DFT results

clean NiSi(010) (Pnma setting, b the shortest axis), surface Si atom (bonded to 4 Ni and Si, and to As of the adsorbate; 0.1 Å above the adsorbate-free surface's top heavy atom) beside reacted AsH3 (split into AsH (on Ni and Si) and 2 × H (on Si)), coverage 0.89 per nm²; r2SCAN+rVV10 (remark: the thin slab distorts; the surface is metastable, as it has a lower form; other products may be lower); smallest bonded Si–Ni distance: 2.26 Å; largest bonded Si–Ni distance: 2.42 Å; d(Si–Si): 2.53 Å; distance from surface Si to the bonded As atom of the adsorbate: 2.40 Å